Simulation summary

vapor-phase conversion of Ti(CH3)I3 and Al(CH3)3 into Ti(CH3)2I2 and Al(CH3)2I by exchange of ligands; ωB97X-D3(BJ); length of the first reactant's titanium–iodine bond undergoing reaction: 2.51 Å; Mayer bond order in reactant 1 of the Ti–I bond involved in the reaction: 1.26; first reactant's Hirshfeld charge on titanium: 0.27 e; Al–C interatomic distance for the bond undergoing reaction in the second reactant: 1.96 Å; Al–C Mayer bond order in the second reactant (reacting bond): 1.05; charge on the aluminum centre in the second reactant by Hirshfeld partitioning: 0.59 e